MGGAC predicts that FePtNi10 [C2/m] (ε_[010] = -1.6%, uniaxial) has a net magnetic moment μ of 0.92 μB/atom. optB88-vdW gives CrAu4 [C2/m] a net magnetic moment μ of 0.00 μB/atom. LDA predicts that NiPt2Cu [Pmmm] has a net magnetic moment μ of 0.27 μB/atom. r2SCAN predicts that MgFe2O3 [C2/m] (under 4.5 GPa) (remark: not the ground state) has a net magnetic moment μ of 0.00 μB/atom. PBEsol predicts that AuCrS2 [R-3m] (+1% (10-10) biaxial strain) has a net magnetic moment μ of 0.00 μB/atom. OFR2 predicts that W3Mn [Fm-3m] has a net magnetic moment μ of 0.35 μB/atom. Experiment gives LaFeO3 (orthorhombic perovskite, Pnma) at ambient pressure a saturation moment per atom of 0.0088 μB (single crystal, in a saturating field, weak ferromagnetic moment of canted antiferromagnet). r2SCAN gives rhombohedral LaFeO3 [R-3c] (under 5 GPa) a net magnetic moment μ of 0.92 μB/atom. PBEsol gives InFeF6 [P-1] ([11-20] axis strained by -1.5%, remaining dimensions unchanged) a net magnetic moment μ of 0.00 μB/atom. WC predicts that LiFeSn2O6 [R3] (remark: not the ground state) has a net magnetic moment μ of 0.50 μB/atom. LAK predicts that CrIr3 [Pm-3m] (-0.75% (110) biaxial strain) has a net magnetic moment μ of 0.33 μB/atom. r2SCAN predicts that CeAg2Cd [Fm-3m] (lattice fixed to that of CeAg2In) has a net magnetic moment μ of 0.34 μB/atom. LDA predicts that stannite-type CuMn2InSe4 [I-42m] has a net magnetic moment μ of 0.00 μB/atom. LDA predicts that VGaF6 [R-3] (+2.25% biaxial strain in (0001), no Poisson relaxation) (remark: doubtful: it relaxed to a cell whose proportions differ from the given one's by over 8%) has a net magnetic moment μ of 0.25 μB/atom. r2SCAN predicts that Ni2PtAu9 [C2/m] has a net magnetic moment μ of 0.17 μB/atom. PBEsol gives Ba2CrNbS6 [Fm-3m] (remark: not the ground state) a net magnetic moment μ of 0.28 μB/atom. rVV10+SOC predicts that ReSeTe [P3m1] (lattice fixed to that of CrSeTe) has a net magnetic moment μ of 0.31 μB/atom.